Computed values

F1 Se1 Zn1(1 0 0) surface [No. 5] (10.2 Å film) was studied in HSEsol, where its electron affinity χ equals 4.1 eV.

LiGeBiTe3 [P3m1] was studied in GGA-PBEsol, where its lowest zone-center optical phonon frequency (negative if imaginary) equals 54.47 1/cm.

The (11-20) surface of BaPtTeO6 [P312] (10.5 Å film) was studied in HISS (remark: doubtful: it includes the strain energy of another functional's geometry), where its surface energy per unit area equals 1.5 J m⁻².

The (1 1 0) surface plane of Zr-Ti-Fe compound ZrTiFe2 [No. 123] (10.7 Å film) was studied in r²SCAN (remark: doubtful), where its electronic density of states near the Fermi level (within about 0.2 eV) equals 0.786 states/eV per atom, its spin polarization near the Fermi level equals -40.60 % and its largest atomic spin magnetic moment equals 2.442 μ_B.

Within HSE06, a Bi_Zr center in MgZrF6 (magnesium hexafluorozirconate) [No. 225] (1 in 4) is found to have a calculated largest E_g near the Fermi energy of 4.940 eV, a calculated energy gap between occupied and unoccupied states of 1.538 eV, a net magnetic moment of the simulation cell (spin only) of 1 μ_B and a largest atomic spin magnetic moment of 0.216 μ_B.

Within OFR2, the (001) surface of V11Ir [Immm] (12.5 Å film) is found to have an electronic density of states near the Fermi level (within about 0.2 eV) of 1.231 states/eV per atom.

A Zn_Ti center in anatase (titania) (1 in 10) was studied in r²SCAN, where its net magnetic moment of the simulation cell (spin only) equals 2 μ_B and its largest atomic spin magnetic moment equals 0.149 μ_B.

Within PET-OMat-S (machine-learned potential), a neutral Sr vacancy in SrAgIn2Sn [I4mm] (25-atom cell, from the pure elements) is found to have an energy of formation of 2.6 eV.

A Sn_Al center in Pt-Al compound Pt2Al [No. 62] (1 in 8) was studied in N12, where its electronic density of states near the Fermi level (within about 0.4 eV) equals 0.353 states/eV per atom.

Within r²SCAN, Pt substituting for Al in B2 PdAl [Pm-3m] (12.5% Pt) is found to have a lattice parameter a of 3.061 Å, an avg. dopant–NN distance (8 neighbors) of 2.727 Å and a ΔV_atom/V_atom of 0.904 %.

Within r²SCAN, a (110) film of Zr3AlN (about 10 Å thick, with Zn for the outermost Al) is found to have a work function Φ of 3.2 eV.

Within GGA-PBEsol, a Va_Se⁰ center (site 2 of 2) in Al2 Na2 S1 Se3 [No. 5] (48-atom cell) is found to have a calculated largest E_g near the Fermi energy of 2.382 eV and a calculated energy gap between occupied and unoccupied states of 2.382 eV.

A Bi_Sb center in In1 Mg2 O6 Sb1 [No. 146] (14.3% Bi) was studied in HLE17, where its calculated largest E_g near the Fermi energy equals 2.526 eV and its calculated energy gap between occupied and unoccupied states equals 2.526 eV.

CaMg5Se6 (calcium magnesium selenide) [No. 157] was studied in DD-r2SCANH, where its calculated band-gap energy equals 4.4 eV.

Within TM, a neutral Co vacancy in Sc4IrCo2 [R-3m] (28-atom cell) is found to have an electronic density of states near the Fermi level (within about 0.4 eV) of 0.625 states/eV per atom.

A (100) film of YRh2B2C (about 8 Å thick, with Pd for the outermost Rh) was studied in r²SCAN (remark: doubtful), where its electronic density of states near the Fermi level (within about 0.2 eV) equals 0.264 states/eV per atom.